First-principles data

With Kwant, on bands from HSE06 with spin-orbit coupling, we obtain for GeSiHI (P3m1) (donors: 10, acceptors: 10, bias: 0.3) a reverse tunneling current at V_R = 0.3 V of 6.1 log₁₀ of A/cm², a tunnelling resistance at zero bias of -6.1 log₁₀ of Ω cm² and a tunnel diode peak current density J_P of 4.5 log₁₀ of A/cm².